Calculated properties

WAsBi [I4/mmm] (same cell size and shape as WSbBi) was studied in rev-vdW-DF2, where its DOS within ~0.2 eV of E_F equals 0.640 states/eV per atom.